Computed values

ZrUN2 (space group R-3m, #166), neutral nitrogen vacancy defect; r2SCAN; ΔM_tot per vacancy: 0.84 Bohr magnetons
Ba5SiB2N6 (space group Imm2), neutral Ba vacancy; r2SCAN+rVV10; ΔM_tot per vacancy: 2 Bohr magnetons
Mo5Ti25N29 (space group P4/m, #83), neutral nitrogen vacancy defect; r2SCAN; ΔM_tot per vacancy: 0.00 Bohr magnetons
Ta2Hg2O7 pyrochlore, neutral oxygen vacancy defect; HSE06; ΔM_tot per vacancy: 0.00 Bohr magnetons
Ca3WO6 (space group P21/c), neutral O vacancy; r2SCAN; ΔM_tot per vacancy: 0.00 Bohr magnetons
In17Ir4La19 (space group P4/m, #83), neutral indium vacancy defect; r2SCAN; ΔM_tot per vacancy: 0.00 Bohr magnetons
Ba2ZnAlF9 (space group Pnma), neutral Zn vacancy; r2SCAN; ΔM_tot per vacancy: 2 Bohr magnetons
HfMnBeO4 (space group Pnma, #62), neutral oxygen vacancy defect; r2SCAN+U; ΔM_tot per vacancy: 0.00 Bohr magnetons
Ti3CN2 (space group Immm), neutral N vacancy; r2SCAN; ΔM_tot per vacancy: 0.00 Bohr magnetons
AlFe4Si3 (space group P4/mmm, #123), neutral iron vacancy defect; r2SCAN; ΔM_tot per vacancy: 1.05 Bohr magnetons
HfBaN2 (space group P4/nmm, #129), neutral nitrogen vacancy defect; PBEsol; ΔM_tot per vacancy: 0.00 Bohr magnetons
Pt3MgNa2 (space group P63/mmc, #194), neutral magnesium vacancy defect; r2SCAN; ΔM_tot per vacancy: 0.00 Bohr magnetons
Ba3SiTeSe4 (space group I4/mcm, #140), neutral tellurium vacancy defect; r2SCAN; ΔM_tot per vacancy: 0.88 Bohr magnetons
Mo2MgO4 (space group Fd-3m, #227), neutral molybdenum vacancy defect; r2SCAN+U; ΔM_tot per vacancy: 0.00 Bohr magnetons
NaSr3SiS3 (space group P-42m), neutral S vacancy; r2SCAN; ΔM_tot per vacancy: 0.00 Bohr magnetons
ZnCd2MgTe4 (space group I-42m, #121), neutral tellurium vacancy defect; r2SCAN+rVV10; ΔM_tot per vacancy: 0.00 Bohr magnetons